DFT results

Within harmonic transition-state theory on optB88-vdW//rev-vdW-DF2, the dissociation of adsorbed BH₃ into adsorbed BH₂ and H on B-precovered Ir(211) (3.7 B atoms per nm²) (1.09 nm² of surface per periodic cell) (remark: the same calculation in rev-vdW-DF2 missed its lab check on clean surfaces' barriers; a bond is so stretched that an adsorbate may be little more than its pieces; an adsorbed state may be short-lived; no saddle was found on the path) is found to have a log10 k_fwd (s⁻¹) at 200 °C of 10.8, a log10 k_fwd (s⁻¹) at 300 °C of 11.2 and a log10 k_fwd (s⁻¹) at 400 °C of 11.4. Within harmonic transition-state theory on optB88-vdW//rev-vdW-DF2, the surface reaction Al(CH₃)₃Cl(ads) + MoCl₄(ads) → Al(CH₃)₂Cl(ads) + Mo(CH₃)Cl₄(ads) on Mo(111) (remark: the same calculation in rev-vdW-DF2 missed its lab check on barriers; the path may rise further; the barrier may be far too high, as the path may not begin at the reactant's lowest pose; only an estimate, as no saddle converged; further bonds break past the saddle) is found to have a base-10 logarithm of the per-site forward rate constant in s⁻¹ at 200 °C and unit coverages of 6.6, a base-10 logarithm of the per-site forward rate constant in s⁻¹ at 300 °C and unit coverages of 7.6, a base-10 logarithm of the per-site forward rate constant in s⁻¹ at 400 °C and unit coverages of 8.2 and a log₁₀(k_−1/s⁻¹), reverse step, per site with θ = 1 for each reacting adsorbate, T = 300 °C of -2.5. Within harmonic transition-state theory on r2SCAN+rVV10//rev-vdW-DF2, the reaction CH4* → CH3* + H* on Rh(100) (remark: the same calculation in rev-vdW-DF2 missed its lab check on barriers) is found to have a log10 k_fwd (s⁻¹) at 200 °C of 7.8, a log10 k_fwd (s⁻¹) at 300 °C of 8.3, a log10 k_fwd (s⁻¹) at 400 °C of 8.7, a log₁₀(k_−1/s⁻¹), reverse step, per site with θ = 1 for each reacting adsorbate, T = 300 °C of 7.5 and a log₁₀ of the surface reaction probability per collision from the gas phase at 300 °C of -2.2. Within harmonic transition-state theory on RPBE//rev-vdW-DF2, the reaction O2* → 2 O* on Ru(0001) precovered with 2.9 PF3 per nm² (1.02 nm² cell) (remark: an adsorbed state may be short-lived; the saddle is mainly another motion than the bond's breaking) is found to have a log10 k_fwd (s⁻¹) at 200 °C of 10.3, a log10 k_fwd (s⁻¹) at 300 °C of 10.6 and a log10 k_fwd (s⁻¹) at 400 °C of 10.9.